Simulation summary

- Ga2AlN3 [P3m1], P3m1 order with 17% unlike pairs: WC formation energy per atom -1.1 eV per atom
- TaCrN2 [P-6m2]: MACE-MPA-0 (machine-learned potential) formation energy per atom -0.7 eV per atom
- BiGaS₂Te [#44]: PET-MAD-S 1.6 (machine-learned potential) formation energy per atom -0.4 eV per atom
- MgNiPCl [#119]: WC (remark: doubtful: it includes the strain energy of another functional's geometry) formation energy per atom -0.5 eV per atom
- CuGaO2 [P3m1]: r2SCAN (remark: doubtful: it includes the strain energy of another functional's geometry) formation energy per atom -1.2 eV per atom
- Ni2CuSn [P-6m2]: PET-OMat-S (machine-learned potential) formation energy per atom 0.1 eV per atom
- TaTi3Zn2Si2 [Cmme]: optB88-vdW (remark: doubtful: it includes the strain energy of another functional's geometry) formation energy per atom -0.3 eV per atom
- germanium carbide [#166]: LDA formation energy per atom 0.5 eV per atom
- Sn₂Ge₄Se₃Te₃ [#8]: LDA (remark: doubtful: it includes the strain energy of another functional's geometry) formation energy per atom -0.2 eV per atom
- CdHgBr4 [P-4m2]: vdW-DF formation energy per atom -0.9 eV per atom
- NbSnS3Se [P3m1]: SevenNet-l3i5 (machine-learned potential) (remark: doubtful: it includes the strain energy of another functional's geometry) formation energy per atom -0.5 eV per atom
- SrCaFe2Bi4 [P4mm]: SevenNet-0 (machine-learned potential) (remark: not the ground state) formation energy per atom -0.2 eV per atom
- BiSbTe₃ [#5]: LDA formation energy per atom 0.0 eV per atom
- Hf₂GeSn [#160]: PBEsol formation energy per atom -0.3 eV per atom
- AgH₂N [#138]: PBE (remark: doubtful: it includes the strain energy of another functional's geometry) formation energy per atom 0.3 eV per atom
- WReS₂Se₂ [#187]: LDA formation energy per atom -0.5 eV per atom
- InGaSb₂ [#156]: MS2 (remark: doubtful: it includes the strain energy of another functional's geometry) formation energy per atom -0.1 eV per atom
- Si2GeP4 [P21/m]: PBEsol formation energy per atom 0.1 eV per atom
- Ni3Ag3Bi2 [Pm]: r2SCAN (remark: doubtful: it includes the strain energy of another functional's geometry) formation energy per atom 0.2 eV per atom
- Cr3Pt9Ga4 [P4/mmm]: PBE formation energy per atom -0.4 eV per atom
- HfZrO4 [P-4m2]: PBE (remark: doubtful: it includes the strain energy of another functional's geometry) formation energy per atom -3.4 eV per atom
- DyCr₂C₂ [#15]: PBE formation energy per atom -0.1 eV per atom
- Pb₃HfTi₂S₉ [#65]: PBE (remark: doubtful: it includes the strain energy of another functional's geometry) formation energy per atom -0.9 eV per atom
- CdZnP₄ [#22]: PET-OMat-S (machine-learned potential) formation energy per atom -0.1 eV per atom
- Ag₂In [#194]: PBEsol formation energy per atom 0.0 eV per atom
- ferroelectric lithium metaniobate, Cc input geometry: PBE (remark: doubtful: it includes the strain energy of another functional's geometry) formation energy per atom -2.5 eV per atom [observed: formation enthalpy -1365.2 kJ/mol (hexagonal, 298 K)]
- L12 FeNi₃: PBEsol formation energy per atom -0.1 eV per atom
- PtNi₂CoAl₂ [#99]: WC (remark: doubtful: it includes the strain energy of another functional's geometry) formation energy per atom -0.4 eV per atom
- Ta₂S₅ [#55]: LDA formation energy per atom -0.8 eV per atom
- Cs₂LiLaF₆ [#225]: SCAN (remark: doubtful: it includes the strain energy of another functional's geometry) formation energy per atom -3.6 eV per atom
- MoZrN₂ [#187]: LAK formation energy per atom -0.9 eV per atom
- SiMoN₂ [#166]: MACE-MPA-0 (machine-learned potential) formation energy per atom -0.4 eV per atom